Computed values

At the HSE06@PBE level, CdS in P63mc (+0.5% biaxial strain in the (10-10) plane) shows a computed lowest direct bandgap of 2.015 eV. Experimentally, unstrained CdS (sphalerite, F-43m) has a band gap of 2.42 eV (298 K). At the rev-vdW-DF2 level, trigonal Ga3AlN3Sb in P3m1 ((0001) biaxial strain, ε = +2%) shows an a of 3.230 Å, a length of lattice vector c of 13.88 Å, a ρ of 5.296 g cm⁻³, a mean nearest-neighbor separation of 2.053 Å, a shortest bond length from Al to its first coordination sphere of 1.901 Å and a d_max from Al to its first coordination shell of 1.945 Å. According to DFT-PBEsol, ScMg3 in Pm-3m has a cell volume per atom of 22 Å³/atom. According to MACE-MPA-0 (machine-learned potential), trigonal PdPtTe2 in P-3m1 has a formation enthalpy of -0.3 eV/atom.